CaPdPO$_6$ [P312], -1.2% biaxial strain in the (0001) plane by HISS -> calculated band gap 0.00 eV